Computed values

Task: estimate the r2SCAN+rVV10 result for a surface O atom (bonded to 4 Al; 2.1 Å below the surface's top heavy atom; one of 21 alike) of F-terminated α-Al$_{2}$O$_{3}$(0001) with a bridging F coverage of 15.3 nm⁻².
Answer: shortest O–Al bond length 1.84 angstrom and longest O–Al bond 2.00 angstrom